At the r2SCAN level, tetragonal WRuCu [I4mm] (remark: doubtful: the cell is unstable against strain in DFT) shows an elastic modulus C<sub>11</sub> of 253.8 GPa, an elastic modulus C<sub>12</sub> of 296.8 GPa, an elastic modulus C<sub>13</sub> of 211.4 GPa, an elastic modulus C<sub>33</sub> of 377.4 GPa and an elastic modulus C<sub>44</sub> of 132.3 GPa.

According to MACE-MPA-0+D3(BJ) (machine-learned potential), Si6H12N3OP [R3m] (remark: doubtful: it relaxed to a cell whose proportions differ from the given one's by over 8%) has an elastic modulus C<sub>11</sub> of 29.65 GPa, an elastic modulus C<sub>12</sub> of 27.19 GPa, an elastic modulus C<sub>13</sub> of 13.73 GPa, an elastic modulus C<sub>33</sub> of 43.92 GPa and an elastic modulus C<sub>44</sub> of 9.93 GPa.

According to PBEsol, tetragonal TlSnBi [I4mm] (remark: doubtful: the cell is unstable against strain in DFT) has an elastic modulus C<sub>11</sub> of 11.58 GPa, an elastic modulus C<sub>12</sub> of 56.64 GPa, an elastic modulus C<sub>13</sub> of 36.01 GPa, an elastic modulus C<sub>33</sub> of 35.76 GPa and an elastic modulus C<sub>44</sub> of 15.62 GPa.

According to PBEsol, hexagonal CeV<sub>2</sub> [P6/mmm] (constrained to the LuV<sub>2</sub> lattice) (remark: doubtful: the cells may be in different spin or electronic states, so their differences needn't come from the stated change) has an elastic modulus C<sub>11</sub> of 77.08 GPa, an elastic modulus C<sub>12</sub> of 147.1 GPa, an elastic modulus C<sub>13</sub> of 149.2 GPa, an elastic modulus C<sub>33</sub> of 4.67 GPa and an elastic modulus C<sub>44</sub> of -58.91 GPa.

According to r2SCAN, trigonal CrVZrN<sub>3</sub> [P3m1] (remark: doubtful) has an elastic modulus C<sub>11</sub> of 298.8 GPa, an elastic modulus C<sub>12</sub> of 310.8 GPa, an elastic modulus C<sub>13</sub> of 138.1 GPa, an elastic modulus C<sub>33</sub> of 436.1 GPa and an elastic modulus C<sub>44</sub> of 157.7 GPa.

At the PET-MAD-S 1.6 (machine-learned potential) level, hexagonal CsClF<sub>2</sub> [P6<sub>3</sub>/mmc] shows an elastic modulus C<sub>11</sub> of 24.74 GPa, an elastic modulus C<sub>12</sub> of 14.17 GPa, an elastic modulus C<sub>13</sub> of 11.19 GPa, an elastic modulus C<sub>33</sub> of 13.03 GPa and an elastic modulus C<sub>44</sub> of -0.98 GPa.

At the PET-MAD-S 1.6 (machine-learned potential) level, tetragonal Ag<sub>5</sub>F<sub>4</sub>Cl [I4/m] shows an elastic modulus C<sub>11</sub> of 77.99 GPa, an elastic modulus C<sub>12</sub> of 64.96 GPa, an elastic modulus C<sub>13</sub> of 40.88 GPa, an elastic modulus C<sub>33</sub> of 77.75 GPa and an elastic modulus C<sub>44</sub> of -2.88 GPa.

At the MACE-MPA-0 (machine-learned potential) level, Ni5Cu4Ge2Sb [P3m1] (remark: doubtful: the cells may differ in a second way, such as a distortion that only some of them made, so their differences needn't come from the stated change) shows an elastic modulus C<sub>11</sub> of 214.3 GPa, an elastic modulus C<sub>12</sub> of 145.4 GPa, an elastic modulus C<sub>13</sub> of 95.54 GPa, an elastic modulus C<sub>33</sub> of 213.9 GPa and an elastic modulus C<sub>44</sub> of 23.88 GPa.